Computed values

We ran HSE06 on the (1 1 0) face of orthorhombic ZrSnTe4 (Imma) (14.0-Å-thick slab) (remark: doubtful: this k-mesh is coarse for a metal) and found that its workfunction is 5.58 eV.

We ran PBEsol on silver-site tungsten in hexagonal AgAlO2 (P6_3/mmc) (site fraction 1/8) and found that its substitutional energy is 2.79 eV.

When hexagonal Ba3Ca3As2P4 (P-62m) is calculated with PET-OMat-S+D3(BJ) (machine-learned potential), the incompressibility is 45 GPa.

When a neutral N interstitial in Co2NiAl3 (P4/mmm) (24-atom cell) is calculated with vdW-DF-cx, the density of states within about 0.4 eV of the Fermi energy is 0.469 states/eV per atom.